| Crystal | Space group | System | Method | Energy of cleavage [J/m^2] |
|---|---|---|---|---|
| RhTeBr | C2/m | atomically thin sheet, 1L | PET-OMAD-S+D3(BJ) (machine-learned potential) | 0.72 |
| ThNAt | P4/nmm | sheet, 1 layer | PET-MAD-S 1.6+D3(BJ) (machine-learned potential) | 0.36 |
| WMo₂Se₄Te₂ | Cm | atomically thin sheet, 1L | r2SCAN+D3(BJ) | 0.44 |
| In₂Ga₄Te₃S₃ | Cm | atomically thin sheet, 2-layer | MACE-MPA-0+D3(BJ) (machine-learned potential) | 0.31 |
| Fe₃GeTe₂ | P6₃/mmc | atomically thin sheet, 1L | rVV10 | 0.53 |
| InTe | R-3m | atomically thin sheet, 2-layer | vdW-DF2 | 0.21 |
| V₂O₅ | C2/m | atomically thin sheet, 1L | PET-MAD-S 1.6+D3(BJ) (machine-learned potential) | 0.44 |
| WMoS3Se | Pmn21 | sheet, 3 layers | r2SCAN+D3(BJ) | 0.50 |